DFT results

Crystal  Space group  Case  Theory  Remark  Result
iron aluminum nitride Fe7AlN2  P4/mmm  -  PET-OMat-S (machine-learned potential)  -  bulk modulus K 138 GPa
CO2  P42/mnm  at 4 GPa  DFT-LDA  doubtful  directional harmonic mean hole mass ⟨1/m_h*⟩⁻¹ 1.975 mₑ
sodium cobalt chloride NaCoCl3  Cmc21  -  HSE06+D3(BJ)  -  calculated E_g 4.20 eV
Mn-Co-Ga compound Mn3Co4Ga  P4/mmm  -  v2-sregTM  -  average DOS within approximately ±0.4 eV of the Fermi level 0.621 states/eV per atom; DOS spin polarization near E_F 74.11 %; largest single-site spin moment (m_max) 2.877 Bohr magnetons